Compound  Symmetry  Case  Functional  Lowest zone-center optical phonon frequency (negative if imaginary) [1/cm]
NbP  I41md  +1.5% biaxial strain in the (100) plane  PBE  175.3